Simulation summary

rhombohedral Ti2In2N(11-20) slab (R-3m, #166), d_slab = 6.2 Å
functional: AM05
work function: 3.2 eV

rhombohedral V2Mn3CoSi2(11-20) slab (R3m, #160), d_slab = 9.9 Å
functional: r²SCAN
remark: doubtful
average nearest-neighbor distance ⟨d_NN⟩: 2.386 Å
film thickness t from the outermost nuclear positions: 8.381 Å
shortest nearest-neighbor distance: 2.294 Å